Simulation summary

transition-state theory on r²SCAN+rVV10 (no better than guessing on published processes) run on adsorbate-free TiN(100) paired with non-crystalline SiO₂ bearing 4.1 OH per square nanometre, initial uptake of tricarbonyl(1,3-cyclohexadiene)ruthenium after the inhibitor pyridine (100 Pa; a layer with a one-molecule gap in each cell wherever it stays), precursor pressure of 10 Pa (remark: this method missed its lab check on sticking probabilities; first steps on ideal surfaces, not a film's selectivity; one patch of a glass that a learned potential made; the limits are for a further step that takes 1 s or no time; the slab has a lower form; this approach missed its lab check on selectivity; uptake on SiO2 may be too low; uptake on TiN(100) may be too low) finished: lower-bound estimate of the decadic logarithm of the uptake-rate ratio of TiN(100) to SiO₂ at 150 °C = -16.7, lower-bound estimate of the decadic logarithm of the uptake-rate ratio of TiN(100) to SiO₂ at 250 °C = -16.1, lower-bound estimate of the decadic logarithm of the uptake-rate ratio of TiN(100) to SiO₂ at 350 °C = -15.7, upper limit of the base-10 logarithm of the uptake rate on TiN(100) relative to SiO₂ at 150 °C = -7.3, upper limit of the base-10 logarithm of the uptake rate on TiN(100) relative to SiO₂ at 250 °C = -3.7, upper limit of the base-10 logarithm of the uptake rate on TiN(100) relative to SiO₂ at 350 °C = -3.5